DFT results

We ran hybrid DFT (HSE06) on InFeMgO4 (space group No. 74) and found that its sizes of the largest moments within atomic spheres (Fe) is 3.90 μB and its sizes of the largest moments within atomic spheres (O) is 0.15 μB.
We ran hybrid DFT (HSE06) on SrCu(OH)4·H2O (space group No. 13) and found that its sizes of the largest moments within atomic spheres (Cu) is 0.73 μB.
When CsTl2FeCl5 (space group I4/mcm) is calculated with hybrid DFT (HSE06), the sizes of the largest moments within atomic spheres (Fe) is 3.49 μB.
When N2H8MoF6 (space group No. 164) is calculated with hybrid DFT (HSE06), the sizes of the largest moments within atomic spheres (Mo) is 1.11 μB.